DFT results

Compound; System; Functional; Alloy formation energy referenced to the corresponding GeTe and GeS sheets [meV/atom]
Ge2TeS; sheet; PBE; 21.25